Simulation summary

glassy InGaZnO4, Ga atom (neighbours O at 1.83, 1.84 and 1.92 Å; H at 1.62 Å; nearest metal In at 3.08 Å; 1.62 Å from the defect) at an O vacancy holding two H (charge +2; as one H on metal and a hydroxyl; the missing O was bonded to 2 In and 1 Ga; nearest metals Ga at 1.8 Å, In at 2.1 Å, In at 3.0 Å, Ga at 3.7 Å and Ga at 3.7 Å) | r²SCAN (remark: not checked against measurements; a learned potential made the glass; without the cell's charged background, about 0.2 eV higher per unit of positive charge; with the core hole its sign may differ) | ΔEB(Ga 1s, initial state) with respect to the pristine-film Ga average: 0.46 eV | initial-state Ga 1s core-level shift (CLS) from the same atom's binding energy in the pristine structure: 0.48 eV
Si0.5Ge0.5(100), with OH on each dimer's Si and H on its Ge, on alternate sides of the row, after replacing 3.3 OH per nm² by F, reaction OH(surface) + HF(g) → F(surface) + H2O(g), 1.23 nm² cell | HSE06//r²SCAN+rVV10 (remark: r2SCAN+rVV10 missed its lab check on metals; one random arrangement of the alloy) | cumulative average reaction energy up to this coverage, starting from zero: -0.41 eV | coverage-averaged reaction energy, 2.4 nm⁻² → this coverage: -0.39 eV
aqueous conversion of [Co(CHN4)(H2O)5]⁺ (octahedral, quartet, ligand bound by 1 ring N) to [Co(CHN4)(H2O)4]⁺ (trigonal bipyramidal, quartet, ligand bound by 1 ring N), balanced by liquid water; ligand, in any protonation state: tetrazolate | ωB97M-V/SMD//B3LYP-D4 with no outer waters (remark: not checked against measurements) | standard Gibbs energy difference (products − reactants) at 25 °C: 19.7 kJ/mol
gas-phase reaction SiMe3(nBu) → SiHMe3 + C4H8, C4H8: 1-butene | CCSD(T)//PBE0-D3(BJ) (remark: not checked against measurements) | enthalpy of reaction at 298 K: 117.1 kJ/mol